Calculated properties

Within PBEsol, FeSbSe [P2_1/c] is found to have a V/N of 17 Å3/atom. The (001) surface of Fe2Pd6Au [Fmmm] (11.7 Å film) was studied in HSE06 (remark: doubtful: the cells may be in different spin or electronic states, so their differences needn't come from the stated change), where its average DOS within approximately ±0.2 eV of the Fermi level equals 0.247 states/eV per atom, its spin polarization near E_F equals -19.31 % and its largest on-site spin moment equals 3.889 Bohr magnetons. Within r²SCAN+rVV10, the yttrium scandium gallium oxide YSc2GaO [Cmcm] is found to have an average DOS within approximately ±0.4 eV of the Fermi level of 0.705 states/eV per atom and a mixing energy relative to Y3GaO and Sc3GaO in the Cmcm structure of 52.73 meV/atom. A carbon dopant on a nitrogen site (C(N)) (site 8 of 8) in tantalum tungsten molybdenum nitride Ta2W5MoN8 [P1] (1 out of 16) was studied in r2SCAN, where its ΔE_sub equals -0.2 eV. The (10-10) surface of NiAs-type AlP [P63/mmc] (12.4 Å film) was studied in HSE12, where its calculated VBM–CBM gap equals 0.0 eV. As measured, bulk AlP (F-43m) has a band gap of 2.45 eV (300 K). The (11-20) surface of Zr2VC [P63/mmc] (8.0 Å film) was studied in r2SCAN (remark: doubtful), where its average DOS within approximately ±0.2 eV of the Fermi level equals 0.641 states/eV per atom, its spin polarization near E_F equals 11.94 % and its largest on-site spin moment equals 2.206 Bohr magnetons. intermetallic Sc3Zr [P-6m2] was studied in TM (remark: doubtful: it includes the strain energy of another functional's geometry), where its formation energy equals 0.0 eV/atom. LaZrSbO6 [P312] was studied in MACE-MPA-0 (machine-learned potential), where its VRH shear modulus G equals 51.31 GPa, its Young's modulus (Voigt–Reuss–Hill average) equals 134.7 GPa, its elastic tensor component C11 equals 227.2 GPa, its elastic tensor component C12 equals 107.5 GPa, its elastic tensor component C13 equals 79.28 GPa and its elastic tensor component C33 equals 139.8 GPa. Within LDA, a (11-20)-oriented surface of intermetallic Co2Cu5 [R-3m] (d_slab = 5.0 Å) is found to have an average DOS within approximately ±0.2 eV of the Fermi level of 0.653 states/eV per atom and a largest on-site spin moment of 1.794 Bohr magnetons. Within PBEsol, a (010)-oriented surface of Bi2InO4F [C2/m] (d_slab = 3.4 Å) is found to have a calculated direct band gap of 3.417 eV. A (110)-oriented surface of intermetallic ScTiCo2 [Fm-3m] (d_slab = 8.5 Å) was studied in LDA, where its average DOS within approximately ±0.2 eV of the Fermi level equals 0.727 states/eV per atom and its largest on-site spin moment equals 0.002 Bohr magnetons. Within HSE06, a (11-20)-oriented surface of barium strontium platinum germanide BaSrPtGe [R3m] (d_slab = 11.0 Å) (remark: doubtful: it includes the strain energy of another functional's geometry) is found to have a surface energy of 0.6 J m-2. Within optB88-vdW, a gallium dopant on a silicon site (Ga(Si)) (6-fold site) in barium gold silicide BaAu6Si8 [R-3] (1 out of 16) (remark: doubtful: it includes the strain energy of another functional's geometry) is found to have a ΔE_sub of 0.0 eV. An iodine dopant on a selenium site (I(Se)) (site 3 of 5) in ordered Hf0.6Ti0.4Se2 [P-3m1] (1 out of 30) was studied in rVV10, where its average DOS within approximately ±0.4 eV of the Fermi level equals 0.329 states/eV per atom. A neutral Pt-on-Y antisite (site 2 of 2) in Y3TaPt12 [P4/mmm] (32-atom cell, from the pure elements) was studied in r²SCAN+SOC (remark: doubtful: it includes the strain energy of another functional's geometry), where its defect formation enthalpy ΔH_f equals 4.6 eV. Within TM, In substituting for Zr in c-Zr3N4 [I-43d] (1 in 12) (remark: doubtful: it includes the strain energy of another functional's geometry) is found to have a ΔE_sub of 5.8 eV.